* InGaZnO4 (amorphous, low density, 5.53 g/cm³), O atom (neighbours In at 2.04 Å (which has 5 O), In at 2.10 Å (5 O), In at 2.15 Å (6 O); 3.01 Å from the defect) at an O vacancy holding one H (charge 0; as H on metal; the missing O was bonded to 1 In and 2 Zn; nearest metals Zn at 1.3 Å, Zn at 2.1 Å, In at 2.1 Å, Ga at 3.1 Å and Zn at 3.7 Å): LAK on r2SCAN geometries (remark: not checked against measurements; a learned potential made the glass; it may ionize in a larger cell; this form is never the stable one in HSE06) isotropic ¹⁷O hyperfine coupling -56.9 MHz, principal ¹⁷O hyperfine value (smallest in size) -43.9 MHz, principal ¹⁷O hyperfine value (middle in size) -44.0 MHz, principal ¹⁷O hyperfine value (largest in size) -82.7 MHz